Formula, Symmetry, System, Theory, Theoretical VBM–CBM gap [eV], experimental value
HfO4Si, "Cmmm, #65", -, GW (G0W0@PBE), 3.86, HfO4Si (amorphous): band gap 6.0 eV
hafnium titanium oxide HfTiO4, "P-4m2, #115", at 12 GPa, HSE06 hybrid DFT, 3.97, "HfTiO4 (orthorhombic, Pbcn): optical gap 3.42 eV (film, annealed, indirect allowed transition, XPS Hf:Ti 0.38:0.62, optical absorption)"
tantalum niobium boride TaNbB2, "Amm2, #38", +3% uniaxial strain along [100], r²SCAN+rVV10, 0.00, -
AgGaHf2O6, P4/mmm, on the lattice of AgGaTi2O6, DFT (PBEsol), 0.00, -